According to DFT (PBEsol), the (0001) surface of A-type scandium sesquioxide (film 5.6 angstroms in thickness) has a γ_surf of 0.61 J m-2. At the DFT-LDA level, the (11-20) surface of delta-tungsten mononitride (film 10.0 angstroms in thickness) (remark: doubtful: it includes the strain energy of another functional's geometry) shows a γ_surf of 2.26 J m-2. At the PET-MAD-S 1.6 (machine-learned potential) level, the (010) surface of WTa (space group Cmmm) (film 18.5 angstroms in thickness) shows a γ_surf of 2.90 J m-2. According to DFT (PBE), the (100) surface of WMoGe2Si2 (space group C2/m) (4.0 Å film) has a γ_surf of 1.68 J m-2. At the r2SCAN meta-GGA level, the (11-20) surface of Al2NP (space group P3m1) (film 5.2 angstroms in thickness) (remark: doubtful: it includes the strain energy of another functional's geometry) shows a γ_surf of 0.81 J m-2. According to optB88-vdW, the (110) surface of NiPtGeSi (space group P4mm) (film 9.4 angstroms in thickness) (remark: doubtful: it includes the strain energy of another functional's geometry) has a γ_surf of 0.71 J m-2. According to PET-OMAD-S (machine-learned potential), the (010) surface of In2Ga2As3Sb (space group Cm) (6.3 Å film) has a γ_surf of 0.51 J m-2. According to DFT (PBEsol), the (001) surface of TiHf2C3 (space group Immm) (film 9.6 angstroms in thickness) has a γ_surf of 3.81 J m-2. At the revPBE level, the (11-20) surface of ordered InP0.5As0.5 (space group P3m1) (film 4.2 angstroms in thickness) (remark: doubtful: it includes the strain energy of another functional's geometry) shows a γ_surf of 0.34 J m-2. At the optB88-vdW level, the (100) surface of Al6Co (space group I4/mmm) (film 7.0 angstroms in thickness) (remark: doubtful: it includes the strain energy of another functional's geometry) shows a γ_surf of 1.48 J m-2. According to DFT (PBEsol), the (001) surface of LiNbO3 (lithium metaniobate) (space group C2/c) (film 9.8 angstroms in thickness) has a γ_surf of 2.27 J m-2. At the r2SCAN meta-GGA level, the (001) surface of rocksalt zinc monoxide (space group Fm-3m) (film 17.1 angstroms in thickness) (remark: doubtful: it includes the strain energy of another functional's geometry) shows a γ_surf of 0.84 J m-2. According to DFT (PBE), the (11-20) surface of Sn2AlAu (space group P-3m1) (film 4.5 angstroms in thickness) (remark: doubtful: it includes the strain energy of another functional's geometry) has a γ_surf of 0.56 J m-2. According to MACE-MPA-0 (machine-learned potential), the (001) surface of Pb4Pt (space group Ccce) (film 13.3 angstroms in thickness) has a γ_surf of 0.46 J m-2. At the MACE-MPA-0 (machine-learned potential) level, the (110) surface of Ga2RuLi (space group Fm-3m) (film 10.7 angstroms in thickness) shows a γ_surf of 0.89 J m-2. At the DFT (PBEsol) level, the (010) surface of PtGe2 (platinum digermanide) (space group Pnnm) (film 12.4 angstroms in thickness) shows a γ_surf of 1.29 J m-2. At the optB86b-vdW level, the (11-20) surface of ordered GaAs0.5Sb0.5 (space group P3m1) (film 8.4 angstroms in thickness) (remark: doubtful: it includes the strain energy of another functional's geometry) shows a γ_surf of 0.54 J m-2. At the PET-OMat-S (machine-learned potential) level, the (001) surface of B1 lead monosulfide (film 18.0 angstroms in thickness) shows a γ_surf of 0.15 J m-2. At the DFT-LDA level, the (10-10) surface of Mg5Au (space group R32) (7.7 Å film) (remark: doubtful: it includes the strain energy of another functional's geometry) shows a γ_surf of 0.92 J m-2. At the revPBE level, the (110) surface of KHg2 (space group Imma) (4.5 Å film) shows a γ_surf of 0.49 J m-2. According to PET-OMat-S (machine-learned potential), the (11-20) surface of Al2GaAsSb2 (space group P3m1) (film 4.3 angstroms in thickness) has a γ_surf of 0.43 J m-2. At the PET-OMat-S (machine-learned potential) level, the (100) surface of MnCoKAs2 (space group I-4m2) (film 7.6 angstroms in thickness) shows a γ_surf of 0.79 J m-2. At the DFT (PBE) level, the (11-20) surface of ordered Hf0.5Zr0.5N (space group P-6m2) (film 9.4 angstroms in thickness) (remark: doubtful: it includes the strain energy of another functional's geometry) shows a γ_surf of 2.57 J m-2. According to DFT (PBE), the (010) surface of TiSi (titanium monosilicide) (space group Cmmm) (film 8.3 angstroms in thickness) (remark: doubtful: it includes the strain energy of another functional's geometry) has a γ_surf of 1.15 J m-2.